Computed values

crystal & system & method & remark & ⁶⁷Zn quadrupolar coupling constant C_Q [MHz] \\
\hline
amorphous InGaZnO4 (cooled at 3 K/ps) & Zn atom (bonded to 4 O at 1.86 to 2.08 Å), defect-free, quenched sample 3 & HSE06 on r²SCAN geometries & such values missed their lab check; a learned potential made the glass; the sign means little, as η is near 1 & 32.2 \\